Computed values

With HSE06, we obtain for Bi$_5$SrO$_9$ (space group P1, triclinic) a calculated smallest valence-to-conduction band separation at the same k-point of 1.60 eV. With r2SCAN+rVV10, we obtain for CrMg$_5$As$_4$ (space group P$\bar{3}$m1, trigonal) a calculated density of 3.88 g/cm3, an energy above the convex hull of competing phases of 60 meV per atom, an E$_{coh}$ of 3.15 eV atom⁻¹ and a D(E$_F$) of 0.11 per eV per atom.